Computed values

Compound & Space group & Theory & Remark & Result \\
\hline
ordered Al$_{0.25}$In$_{0.75}$P$_{0.5}$As$_{0.5}$ & Pm & PW91 & doubtful: it includes the strain energy of another functional's geometry & formation energy per atom -0.31 eV per atom \\
ordered Zr$_{0.25}$Ti$_{0.75}$GeSi & C222 & AM05 & doubtful: it includes the strain energy of another functional's geometry & ΔH$_{mix}$ relative to TiGeSi (F222) and ZrGeSi (F222) 15.30 meV atom⁻¹ \\